We ran PBEsol+D3(BJ) on the (001) surface of CsAuTe (Pmma) (14.5 Å film) (remark: doubtful: it includes the strain energy of another functional's geometry) and found that its surface energy is 0.28 J/m².
When ScMnRuSi2 (#119) is calculated with PBEsol, the elastic constant C13 is 119.6 GPa, the elastic constant C33 is 273.4 GPa, the elastic constant C44 is 75.26 GPa, the largest spin moment on one atom is 2.450 μB, the Poisson's ratio (Hill average) is 0.309 and the longitudinal speed of sound in a polycrystal is 6.712 km/s.
We ran HSE06 on a neutral Te-on-S antisite in a sheet of InGaSTe (supercell size: 36 atoms) (remark: doubtful) and found that its electron affinity is 4.01 eV.
We ran PBEsol on a neutral Ti-on-Pt antisite in Ti3Pt2NiSi3 (#44) (36 atoms per supercell, pure elements as reference) and found that its defect formation energy is 4.97 eV.
We ran r2SCAN on Hf2WCr3 (R-3m) and found that its energy of formation is 0.05 eV per atom.
We ran r2SCAN on SrPtH4(001) (#71) (3.5 Å thick) and found that its ionization potential is 5.95 eV.
We ran r2SCAN on TiTaC(11-20) (#156) (6.1 Å thick) and found that its density of states within about 0.2 eV of the Fermi level is 0.740 states/eV per atom.
When a neutral C vacancy (next to 4 Hf and 2 Ta) in Hf2Ta2C3N (Pmmm) (32-atom cell, from the pure elements) is calculated with PBEsol, the defect formation energy is 1.44 eV.